{"compound": "trigonal Rh2NiIn3 (10-10)", "space_group": "P-3m1", "system": "11.6 Å thick film", "method": "WC", "work function [eV]": 4.2}